Calculated properties

## PNH2Br3 (P1)
r2SCAN+D4 results
V/N: 21.1 A^3/atom

## ZnBiO2I (No. 99)
r2SCAN+rVV10 results
V/N: 20.3 A^3/atom

## CuCaSr (No. 69)
GGA-PBE results
V/N: 32.2 A^3/atom

## calcium borohydride (No. 92)
HSE06 results
V/N: 12.0 A^3/atom

## SnGeTe2 (Cm)
rev-vdW-DF2 results
V/N: 30.0 A^3/atom

## cobalt tetrafluoride (No. 109)
r2SCAN+U results
V/N: 10.9 A^3/atom

## RbCsSe (No. 62)
r2SCAN+rVV10 results
V/N: 40.1 A^3/atom

## MnCuRbTe2 (No. 67)
r2SCAN+rVV10 results
V/N: 28.0 A^3/atom

## Hg3S2 (No. 2)
HSE06+D3 results
V/N: 24.0 A^3/atom

## CoLi2Br2Cl2 (No. 74)
r2SCAN+rVV10 results
V/N: 21.0 A^3/atom

## Fe2KS4 (No. 87)
r2SCAN+rVV10 results
V/N: 22.5 A^3/atom

## CuCoCe (No. 62)
r²SCAN results
V/N: 16.3 A^3/atom